DFT results

| crystal | symmetry | system | method | result | measured |
|---|---|---|---|---|---|
| triclinic C14H14N4O6 | P-1 | pressurized to 1.5 GPa | GW (G0W0@PBE) | calculated direct band gap 4.349 eV | - |
| Li4Sr4Bi3Sb | I4mm | +0.75% uniaxial strain along [100] | GLLB-SC | calculated direct band gap 1.699 eV | - |
| rhombohedral SnS2 | R-3m | at the lattice parameters of SnSe2 | HSE06+D3(BJ) | calculated direct band gap 2.307 eV | unstrained SnS2 (CdI2 type (C6), P-3m1): smallest direct gap 2.88 eV (direct transition, optical absorption) |
| trigonal Hf2CaBa3O8 | P-3m1 | - | PBEsol | calculated direct band gap 3.660 eV | - |
| orthorhombic BiBa2Li2Sb | Imma | (001) biaxial strain, ε = -1% | GW (G0W0@r²SCAN) | calculated direct band gap 0.757 eV | - |
| tetragonal Cr2AgScO8 | I-4m2 | - | HSE06 | calculated direct band gap 2.022 eV; directionally averaged hole effective mass (harmonic mean) 2.580 m0 | - |
| tetragonal ThS2 | P4/nmm | - | HSE06 | calculated direct band gap 1.528 eV | - |
| trigonal Y2S2Te | P-3m1 | - | HSE06 | calculated direct band gap 2.891 eV; directionally averaged hole effective mass (harmonic mean) 0.391 m0 | - |